Calculated properties

formula  space group  case  functional  remark  result
ordered Sn1.5Si1.5N4  Pm, no. 6  -  TASK  doubtful  hole effective mass (harmonic mean over directions) 2.240 m_0
AgZnPSO3  P1  -  GGA-PBEsol  doubtful  hole effective mass (harmonic mean over directions) 2.185 m_0
Ga2In2Te3S3  Cm, no. 8  -  r2SCAN+D3(BJ)  -  hole effective mass (harmonic mean over directions) 0.449 m_0; median energy of optical transitions 4.617 eV; mixing energy relative to InGaS3 and InGaTe3 in the Cmc21 structure 65.30 meV per atom
Ga4Se3Te3  Cm  -  r2SCAN+rVV10  doubtful  hole effective mass (harmonic mean over directions) 0.889 m_0
Cs4IrS4  C2/m  -  HSE  not the ground state  hole effective mass (harmonic mean over directions) 2.539 m_0; maximum local spin moment 1.448 Bohr magnetons
USOCl2  R3m, no. 160  -  MS2  doubtful  hole effective mass (harmonic mean over directions) 4.822 m_0
Al3InAsSb3  Cm, no. 8  -  r2SCAN+SOC  -  hole effective mass (harmonic mean over directions) 0.156 m_0
BaMgY2O5  Immm  -  r²SCAN  doubtful  hole effective mass (harmonic mean over directions) 1.474 m_0
B4As3P  P-43m, no. 215  -  MGGAC  -  hole effective mass (harmonic mean over directions) 0.257 m_0; median energy of optical transitions 6.625 eV
MoKCs2Cl6  Fm-3m, no. 225  -  HSE  -  hole effective mass (harmonic mean over directions) 3.598 m_0; maximum local spin moment 2.534 Bohr magnetons
hafnium disulphide  R-3m, no. 166  sheet, 2-layer  r2SCAN+rVV10  -  hole effective mass (harmonic mean over directions) 0.269 m_0
Sn2YLaSb2O12  P31m, no. 157  -  r²SCAN  -  hole effective mass (harmonic mean over directions) 2.913 m_0; mixing energy relative to LaSnSbO6 and YSnSbO6 in the P-31m structure -0.539 meV per atom